First-principles data

triclinic MnAu8Al2 (P-1, No. 2) by r²SCAN => elastic constant (C11) 179 GPa, elastic constant (C12) 117 GPa, elastic constant (C13) 109 GPa, elastic constant (C22) 132 GPa, elastic constant (C23) 119 GPa, elastic constant (C33) 177 GPa